First-principles data

amorphous phase of InGaZnO₄ (3 K/ps quench), 96 O atoms, pristine, quenched model 7
functional: LAK on r2SCAN geometries
remark: such values missed their lab check; a learned potential made the glass
avg. ¹⁷O QCC magnitude (C_Q, all sites): 3.41 MHz
average absolute nuclear quadrupole coupling constant (C_Q) of ¹⁷O for the 47 sites with 3-fold metal coordination: 4.48 MHz
average absolute nuclear quadrupole coupling constant (C_Q) of ¹⁷O for the 47 sites with 4-fold metal coordination: 2.39 MHz